compound, case, functional, "d_min(H–Rh), adsorbate H to surface Rh [angstrom]"
H adatom on Rh(111) already carrying 2.0 CH₂CHCH₂ species/nm², periodic surface cell of 1.01 square nanometres, rev-vdW-DF2, 1.83